Calculated properties

Ti3NbAl2C2 in P3m1, No. 156, S_C (next to 3 Nb and 3 Ti), substitution level 1/8 by PBE → substitutional energy 0.75 eV
InSb3Se2Te4 in P1, No. 1, S_Se (next to 1 In and 2 Sb), substitution level 1/6 by PET-OMat-S+D3(BJ) (machine-learned potential) → substitutional energy -0.05 eV
In3GaSe3S in P3m1, Si substituting for Ga, 1 in 4 by PET-OMat-S+D3(BJ) (machine-learned potential) → substitutional energy 1.28 eV
B2PN in P-4m2, No. 115, Se_P, substitution level 1/8 by PBE → substitutional energy 2.75 eV
Sc3BIn in R-3m, No. 166, Ga_B, substitution level 1/7 by PBE → substitutional energy 1.34 eV
diamond cubic silicon in Fd-3m, No. 227, Ge_Si, substitution level 1/32 by LDA (remark: doubtful: it includes the strain energy of another functional's geometry) → substitutional energy 0.05 eV
Ga2AlAs3 in I-4m2, No. 119, Zn_Ga, substitution level 1/10 by PBE → substitutional energy 0.82 eV
SbSeI in Pnma, As substituting for Se, 1 in 8 by PET-OMat-S+D3(BJ) (machine-learned potential) → substitutional energy 1.06 eV
In2GaN2As in C2, No. 5, Si_N (next to 2 Ga and 2 In), substitution level 1/10 by r2SCAN (remark: doubtful: it includes the strain energy of another functional's geometry) → substitutional energy 0.57 eV
Heusler Co2MnGa in Fm-3m, No. 225, Cd_Ga, substitution level 1/8 by PBE (remark: doubtful) → substitutional energy 2.26 eV
CdSn5O6 in Pmm2, F substituting for O (site 1 of 4), 1 in 12 by r²SCAN+rVV10 (remark: doubtful: it includes the strain energy of another functional's geometry) → substitutional energy -0.63 eV
ordered Ge0.125Si0.875 in Amm2, No. 38, As_Ge, substitution level 1/4 by PBEsol (remark: doubtful) → substitutional energy 0.26 eV